| Formula | Symmetry | Theory | Result |
|---|---|---|---|
| LuTl3 | Pm-3m | DFT-r2SCAN | mean Bader charge (Lu) 1.52 e; mean Bader charge (Tl) -0.51 e |
| MgGaAlTe4 | I-4 | r²SCAN+SOC | valence split off energy 0.81 eV; valence spin splitting 14 meV; valence spin splitting coefficient α 0.27 eV Å; conduction spin splitting 0.00 meV; conduction spin splitting coefficient α 0.06 eV Å |
| Ge2Ir2Y | I4/mmm, tetragonal | DFT-r2SCAN | volume 17.5 Å³ per atom |
| LaGaAl2 | Amm2 | DFT-r2SCAN | mean Bader charge (La) 1.30 e; mean Bader charge (Ga) -1.01 e; mean Bader charge (Al) -0.14 e |
| Cl8KPb2U | P2/m, monoclinic | DFT-HSE06 | sizes of the largest moments within atomic spheres (U) 2.72 μB |
| GeLa4OSn | Cmcm, orthorhombic | DFT-r2SCAN | mean Bader charge (La) 1.36 e; mean Bader charge (Sn) -2.01 e; mean Bader charge (Ge) -1.99 e; mean Bader charge (O) -1.43 e |
| AgPd6Sn | P4/mmm, tetragonal | DFT-r2SCAN | mean Bader charge (Pd) -0.18 e; mean Bader charge (Ag) 0.15 e; mean Bader charge (Sn) 0.92 e |
| LaRuSi3 | I4mm | DFT-r2SCAN | interband ε2 (0.5 eV) 13; interband ε2 (0.75 eV) 24; interband ε2 (1 eV) 38; interband ε2 (1.25 eV) 27; interband ε2 (1.5 eV) 35; interband ε2 (2 eV) 23 |
| Ga2Ge3Y3 | I4cm, tetragonal | DFT-r2SCAN | states at the Fermi level 0.41 per eV per atom |
| Co2NiRh | I4/mmm | DFT-r2SCAN | net moment 1.43 μB per atom |
| Ir2TiV | P4/mmm, tetragonal | DFT-r2SCAN | resistivity times mean free path along worst axis 11.1 ×10⁻¹⁶ Ω m² |
| Cl2F3HRb6 | C2/m, monoclinic | DFT-HSE06 | calculated band gap 4.73 eV |
| Na2PbTeO6 | Pnn2 | DFT-r2SCAN | electron mass (along c) 0.38 m_e; electron mass (along a) 0.39 m_e; electron mass (along b) 0.51 m_e |
| Cr5(PO4)4 | P-1 | r²SCAN+U | electron density of states mass 25 m_e; effective density of conduction states at 300 K 3.1e+21 per cm³; distance to the next conduction band of its spin 0.09 eV; distance to the conduction bottom of the other spin 0.01 eV; hole density of states mass 16 m_e; effective density of valence states at 300 K 1.5e+21 per cm³ |
| BaSr3Zn | Pm-3m | DFT-r2SCAN | volume 51.5 Å³ per atom |
| GaIn5Mg8 | I-4, tetragonal | DFT-r2SCAN | unscreened plasma energy of free electrons 4.59 eV; least unscreened plasma energy over polarisations 4.42 eV; lowest plasmon 11.47 eV; plasmonic quality −ε1/ε2 at 633 nm 1.5; sunlight absorbed by an opaque piece 16 %; daylight through a 10 nm film 17 % |
| C6H10CuN8O6 | P-1, triclinic | r²SCAN+rVV10 | site moments (Cu) 0.64 μB |
| CePaRb2Se4 | P2/m, monoclinic | r²SCAN+rVV10 | magnetisation 0.14 T; spin polarisation at Fermi level 95 % |
| Ra2S3Sr | P-3m1, trigonal | r²SCAN+rVV10 shifted to the HSE06 gap | refractive index at long wavelengths 2.09; electronic permittivity 4.36; refractive index at 589 nm 2.17; birefringence at long wavelengths 0.008; birefringence at 589 nm 0.012; Abbe number 16 |
| Ba4FKO14Ti5 | P4/mmm, tetragonal | DFT-HSE06 | calculated band gap 2.56 eV |
| Br8IRb2 | P-1, triclinic | r²SCAN+rVV10 | electron mass (at 4° from [101]) 3.1 m_e; electron mass (at 22° from [110]) 35 m_e |
| GaLa2Te | P4/mmm, tetragonal | r²SCAN+rVV10 | interband ε2 (3 eV) 6.3; interband ε2 (5 eV) 7.8 |
| Ba3ZnPu2O9 | P-3m1 | r²SCAN+U | energy above hull 7 meV/atom; density 7.99 g/cm³ |
| Au5Si | Cm | DFT-r2SCAN | resistivity times mean free path along worst axis 19.7 ×10⁻¹⁶ Ω m² |